{"compound": "an α-In2Se3-type monolayer of In2Se3", "system": "at -4% biaxial strain, uniform polarization reversal at fixed lattice", "method": "PBEsol", "remark": "not checked against measurements; rough", "barrier out of a deeper well on the path [meV per 5-atom cell]": 115}
{"compound": "α-In2Se3-like monolayer In2S3", "system": "uniform polarization reversal at fixed lattice", "method": "PBEsol", "remark": "not checked against measurements; rough", "barrier out of a deeper well on the path [meV per 5-atom cell]": 57}